Simulation summary

the aqueous reaction HF + SiH3(GeH3) → GeH3F + SiH4, undissociated molecules at 1 mol/L in pure water, no explicit solvent by DLPNO-CCSD(T)/CBS//B3LYP-D4 plus ωB97M-V/SMD solvation (remark: checked against only a few measurements; the continuum hydrates HF too weakly) → ΔG_rxn at 25 °C -32.4 kJ mol⁻¹
NiCl2(10-14), 1.44 nm² cell by r2SCAN+rVV10 → E_VBM − E_vac of the slab -6.74 eV, lowest empty electronic level of the slab, measured from vacuum -4.97 eV
bare a-InGaZnO₄, surface In atom (bonded to 4 O, and to N of the adsorbate; 1.1 Å below the adsorbate-free surface's top heavy atom) beside intact adsorbed Zr(NMe2)4, at a coverage of 0.86/nm² by HSE06 ΔSCF on r2SCAN+rVV10 geometries (remark: its lab check passed, but had no case like this; one small patch, and a learned potential made the glass; partly dissociated, with a bond stretched by over 18%; its calibration, in a metal, may not carry over) → In 3d5/2 core-level binding energy (CLBE, from the surface's pre-adsorption vacuum level, aligned to one measured peak) 450.28 eV
gas-phase dissociative electron attachment e⁻ + GeMe(NH2)3 → GeMe(NH2)2⁻ + NH2 by CCSD(T)//ωB97X-D3(BJ) (remark: not checked against measurements) → thermochemical threshold at 0 K 2.41 eV
rutile TiO2 with 1 Zr for Ti in 16 formula units, stress-free, space group Fmmm by DD-PBE0 on r2SCAN+rVV10 geometries (remark: not checked against measurements; its symmetry isn't settled) → calculated Eg 3.0 eV
the reaction CHCO* → CCO* + H* on Cu(111) by rev-vdW-DF2 (remark: this method missed its lab check) → barrier height from the adsorbed reactant to the transition state 0.90 eV
adlayer of RuCp on Ru(0001), simulation cell of 1.02 nm² in the surface plane by r2SCAN+rVV10//rev-vdW-DF2 (remark: not checked against measurements) → mean formation energy per adsorbate at 1.0 per nm², against Ru(s), CH₄(g) and H₂(g) 5.45 eV, mean formation energy per adsorbate at 2.0 per nm², against Ru(s), CH₄(g) and H₂(g) 5.55 eV, mean formation energy per adsorbate at 2.9 per nm², against Ru(s), CH₄(g) and H₂(g) 5.55 eV, mean formation energy per adsorbate at 3.9 per nm², against Ru(s), CH₄(g) and H₂(g) 5.66 eV
amorphous In-Zn oxide (In:Zn = 1:2), Zn atom (bonded to 4 O; 2.83 Å from the defect) at interstitial H (charge -1; as H on metal; nearest metals Zn at 1.5 Å, In at 2.2 Å, Zn at 2.5 Å, In at 2.6 Å and Zn at 2.8 Å) by r2SCAN meta-GGA (remark: such values missed their lab check; a learned potential made the glass; usually not the lowest form at this charge; includes a lasting rearrangement of the glass) → C_Q(⁶⁷Zn) 18.8 MHz, EFG asymmetry parameter η 0.85
reaction Ti(CH2)(CH3)Cp2* → Ti(CH3)Cp2* + CH2* on Si-terminated C54-TiSi2(111) by r2SCAN+rVV10//rev-vdW-DF2 (remark: the same calculation in rev-vdW-DF2 missed its lab check) → barrier height from the adsorbed reactant to the transition state 0.82 eV
monoclinic HfO₂, Cu replacing Hf, charge 0, spin 1/2, about C1 symmetry, nucleus: Hf with 7 O at 2.04 to 2.25 Å, 3.49 Å from the atom with the most spin by r2SCAN on HSE06 geometries (remark: a lower, rearranged state exists) → site spin magnetisation (Voronoi-cell integration) -0.001 electrons
H₃O⁺-promoted acid hydrolysis of the B–O bond of the B(OH)₂–OSi(OH)₃ cluster in water (model of borosilicate glass), no further explicit waters, etchant at 1 mol/L, associative path by LC-ωPBE-D3(BJ)/SMD//B3LYP-D4 (remark: this method missed its lab check; in ωB97M-V/SMD it lies below a neighboring minimum, so is no barrier from that side; with so few waters the separated reactants lie too high, so the etchant seems too reactive) → ΔG‡(TS2) with respect to the separated reactants for B–O bond scission at 25 °C 50.1 kJ mol⁻¹
gas-phase fragmentation [Ir(CO)]⁺ → Ir⁺ + CO by ωB97M-V//ωB97X-D3(BJ) (remark: not checked against measurements; a ground state's spin is unsure) → energy change on dissociation at 0 K 2.93 eV